Calculated properties

Compound  System  Functional  Quadrupole coupling eQVzz/h of ⁶⁹Ga [MHz]  Net spin on the atom (in its Voronoi cell) [electrons]
GaN  platinum at the gallium position (PtGa), charge -1, spin 1, about C3v symmetry, nucleus: Ga with 4 N at 1.91 to 1.97 Å, 3.18 Å from the atom with the most spin, mean of 6 alike  PBEsol on HSE06 geometries  -11.5  0.012